[r2SCAN] Zr8Ga2C3N3 (P-3m1): width of hyperbolic range = 0.00 eV, mean interband ε2 from 800 to 2500 nm = 35